DFT results

Crystal; Case; Functional; Remark; Average Born effective charge of Sc [e]; Average Born effective charge of Zr [e]; Average Born effective charge of O [e]
charge-compensated Sc-doped tetragonal ZrO2 (P42/nmc) with Sc on 12.5% of cation sites and vacancies on 3.12% of O sites; on a (001) polar-phase template at +2% epitaxial strain, in its own energetically favored orientation, one Zr28Sc4O62 quasirandom configuration; r2SCAN+rVV10; the tetragonal cell is distorted, and is tetragonal only on average; 3.81; 5.17; -2.58